Simulation summary

Calculations on the gas-phase dissociation 2-C4F8⁻ → CF3CFCF + CF3⁻ (parent molecule: (E)-octafluoro-2-butene) with ωB97M-V//ωB97X-D3(BJ) (remark: not checked against measurements; the ion is twisted about the double bond) yield a dissociation energy at 0 K of 3.54 eV. With ωB97M-V//ωB97X-D3(BJ), we obtain for the fragmentation pathway [NI2]⁺ → NI + [I]⁺ (gas phase) (remark: not checked against measurements; a ground state's spin is unsure) a dissociation energy at 0 K of 2.57 eV. With ωB97M-V//ωB97X-D3(BJ), we obtain for the gas-phase dissociation SiF3(OEt)⁻ → SiF3 + OEt⁻ (remark: not checked against measurements; the ion is at best metastable; a dipole-bound anion wouldn't show in this basis) a dissociation energy at 0 K of 3.06 eV. Calculations on C2H4 neutral loss (Ru(C2H4)(CO)⁻ → Ru(CO)⁻, gas phase) with ωB97M-V//ωB97X-D3(BJ) (remark: not checked against measurements) yield a dissociation energy at 0 K of 1.49 eV. With ωB97M-V//ωB97X-D3(BJ), we obtain for CO elimination from gaseous Mn(CO)5⁺ yielding Mn(CO)4⁺ (remark: not checked against measurements; far from the other functionals; a ground state's spin is unsure) a dissociation energy at 0 K of 1.10 eV. With ωB97M-V//ωB97X-D3(BJ), we obtain for the gas-phase dissociation CHF2CN⁻ (much stretched) → CF2CN⁻ + H (parent molecule: difluoroacetonitrile) (remark: not checked against measurements; the ion is at best metastable; a dipole-bound anion wouldn't show in this basis) a dissociation energy at 0 K of 1.89 eV. With ωB97M-V//ωB97X-D3(BJ), we obtain for the gas-phase dissociation n-C3F7I⁺ → CF3CFCF2I⁺ (rearranged) + F (parent molecule: heptafluoro-1-iodopropane) (remark: not checked against measurements) a dissociation energy at 0 K of 3.20 eV. With ωB97M-V//ωB97X-D3(BJ), we obtain for the gas-phase dissociation Ir(acac)(CO)⁺ → Ir(acac)⁺ + CO (acac: acetylacetonato) (remark: not checked against measurements; far from the other functionals) a dissociation energy at 0 K of 2.30 eV. Calculations on the gas-phase dissociation CoCl2(OH2)⁺ → CoCl(OH2) + Cl⁺ with ωB97M-V//ωB97X-D3(BJ) (remark: not checked against measurements) yield a dissociation energy at 0 K of 7.14 eV. With ωB97M-V//ωB97X-D3(BJ), we obtain for the gas-phase dissociation TeH(vinyl)⁻ → Te(vinyl) + H⁻ (remark: not checked against measurements; the ion is at best metastable) a dissociation energy at 0 K of 1.55 eV. Calculations on the gas-phase dissociation AlMe2I⁺ → AlMeI + CH3⁺ with ωB97M-V//ωB97X-D3(BJ) (remark: not checked against measurements) yield a dissociation energy at 0 K of 4.32 eV. With ωB97M-V//ωB97X-D3(BJ), we obtain for the gas-phase dissociation InMe(NHMe)⁻ → In(NHMe)⁻ + CH3 (remark: not checked against measurements) a dissociation energy at 0 K of 2.32 eV.